Computed values

ScMnPt2 (space group I4/mmm), (112) surface / r²SCAN / surface energy σ: 1.43 J m⁻²
zinc-blende CdSe / HSE / total magnetic moment per atom: 0.00 μB/atom
Mn2Te3O8 (space group C2/c) / r²SCAN+U / maximum on-site magnetic moment: 4.17 Bohr magnetons / spontaneous magnetization: 0.00 T / energy of the lowest non-ferromagnetic order relative to the ferromagnetic state: -11 meV per magnetic atom
Li₅TaO₅ (space group C2/m) / r²SCAN, without spin-orbit coupling, over all directions / average electron effective mass: 1.20 m₀
C14 TaCr₂ / r²SCAN+rVV10 / bulk modulus B: 265 GPa
Ni2P2O7 (space group C2/m) / r²SCAN+U / calculated density: 4.18 g/cm³ / E_compound − E_competing phases: 10 meV per atom [experimental value: density = 4.1698 g/cm³ (β, single crystal, 853 K, X-ray density, high-temperature Weissenberg X-ray)]
ZrSi₂ (space group Cmcm), dilute Fe dopant / r²SCAN / solution energy of Fe: 0.96 eV / solution enthalpy ΔH_sol of Fe at the solid solubility limit: 1.79 eV / Fe solute misfit volume ΔV: 0.4 Å³
Ti₂InN MAX phase, (202̄1) facet / r²SCAN / surface energy σ: 1.63 J m⁻²